Simulation summary

| compound | case | functional | remark | result |
|---|---|---|---|---|
| borophosphosilicate glass with three B and two P to 14 Si (modelled as Si28B6P4O75) | reaction Si-O + H2S → Si-SH + H-O of one molecule with one Si-O bond, at one 1.62 Å bond picked for a low transition state, with the attacked Si bonded to 4 O, and the leaving O to 2 Si at an angle of 144° to the bond, in the product | r2SCAN+rVV10 | the glass is a bond-switching model | net charge on the attacked Si by Bader partitioning 3.11 e; Bader effective charge of the departing O atom -1.48 e; partial charge (Bader) on the molecule's S -0.66 e; q_Bader(transferred H) 0.67 e |
| F-doped silicon oxide (SiOF) with 7 at.% F (amorphous Si36F8O68 model) | reaction Si-O + HBr → Si-Br + H-O of one molecule with one Si-O bond, at one 1.62 Å bond picked for a low transition state, with the attacked Si bonded to 1 F and 3 O, and the leaving O to 2 Si at an angle of 122° to the bond, at the transition state | r2SCAN+rVV10 | the glass is a bond-switching model; the attacked bond doesn't fully break | net charge on the attacked Si by Bader partitioning 3.21 e; Bader effective charge of the departing O atom -1.56 e; partial charge (Bader) on the molecule's Br -0.59 e; q_Bader(transferred H) 0.60 e |
| SiOCN (amorphous, 11 at% H, model formula Si40O40N18C10H14) | reaction Si-O + H2S → Si-SH + H-O of one molecule with one Si-O bond, at one 1.66 Å bond picked as typical, with the attacked Si bonded to 2 O, 1 N and 1 C, and the leaving O to 2 Si at an angle of 120° to the bond, before the molecule comes | r2SCAN+rVV10 | the glass is a bond-switching model | net charge on the attacked Si by Bader partitioning 3.07 e; Bader effective charge of the departing O atom -1.63 e |
| Si4O5N2 with an amorphous structure | reaction Si-O + HCl → Si-Cl + H-O of one molecule with one Si-O bond, before reaction, with the molecule sitting by one 1.64 Å bond taken as typical, where the attacked silicon bonds to 3 O and 1 N and the departing oxygen bridges 2 Si at 117° | r2SCAN+rVV10 | a learned potential made the glass | net charge on the attacked Si by Bader partitioning 3.23 e; Bader effective charge of the departing O atom -1.64 e; partial charge (Bader) on the molecule's Cl -0.31 e; q_Bader(transferred H) 0.32 e |
| Zn2SiO4 with an amorphous structure | reaction Si-O + CH3OH → Si-OCH3 + H-O of one molecule with one Si-O bond, final state for a typical Si–O bond (1.66 Å), Si coordinated by 4 O, leaving O coordinated by 2 Si and 1 Zn, angles to the bond 120° and 121° | r2SCAN+rVV10 | a learned potential made the glass; other bonds change too | net charge on the attacked Si by Bader partitioning 3.24 e; Bader effective charge of the departing O atom -1.46 e; partial charge (Bader) on the molecule's O -1.40 e; q_Bader(transferred H) 0.66 e |
| Na2Si2O5 with an amorphous structure | reaction Si-O + HF → Si-F + H-O of one molecule with one Si-O bond, at one 1.57 Å bond picked for a low transition state, with the attacked Si bonded to 4 O, and the leaving O to 1 Si and 3 Na at angles of 94°, 99° and 127° to the bond, with the molecule beside it, before it reacts | r2SCAN+rVV10 | a learned potential made the glass; other bonds change too | net charge on the attacked Si by Bader partitioning 3.22 e; Bader effective charge of the departing O atom -1.61 e; partial charge (Bader) on the molecule's F -0.81 e; q_Bader(transferred H) 0.72 e |
| organosilicate glass (SiCOH) with CH3/Si = 1/3 (Si30C10O55H30 model) | reaction Si-O + HBr → Si-Br + H-O of one molecule with one Si-O bond, transition state for attack on a representative 1.62 Å Si–O bond, attacked Si coordinated by 4 O, leaving O by 2 Si at 137° to that bond | r2SCAN+rVV10 | the glass is a bond-switching model; the attacked bond doesn't fully break | net charge on the attacked Si by Bader partitioning 3.14 e; Bader effective charge of the departing O atom -1.49 e; partial charge (Bader) on the molecule's Br -0.68 e; q_Bader(transferred H) 0.65 e |
| Hf2Si2O5N2 with an amorphous structure | reaction Si-N + HCl → Si-Cl + H-N of one molecule with one Si-N bond, at one 1.78 Å bond picked for a low product and as typical, with the attacked Si bonded to 3 O and 1 N, and the leaving N to 3 Si at angles of 116° and 120° to the bond, before the molecule comes | r2SCAN+rVV10 | a learned potential made the glass | net charge on the attacked Si by Bader partitioning 3.21 e; Bader effective charge of the departing N atom -2.30 e |
| amorphous SiOₓ with x = 1.5 (modelled as Si44O66) | reaction Si-O + HCl → Si-Cl + H-O of one molecule with one Si-O bond, at one 1.63 Å bond picked for a low product, with the attacked Si bonded to 4 O, and the leaving O to 2 Si at an angle of 153° to the bond, before the molecule comes | r2SCAN+rVV10 | the glass is a bond-switching model | net charge on the attacked Si by Bader partitioning 3.27 e; Bader effective charge of the departing O atom -1.64 e |
| amorphous SiOₓ with x = 1.75 (modelled as Si40O70) | reaction Si-O + HCl → Si-Cl + H-O of one molecule with one Si-O bond, at one 1.62 Å bond picked as typical, with the attacked Si bonded to 4 O, and the leaving O to 2 Si at an angle of 127° to the bond, in the product | r2SCAN+rVV10 | the glass is a bond-switching model | net charge on the attacked Si by Bader partitioning 3.19 e; Bader effective charge of the departing O atom -1.50 e; partial charge (Bader) on the molecule's Cl -0.75 e; q_Bader(transferred H) 0.69 e |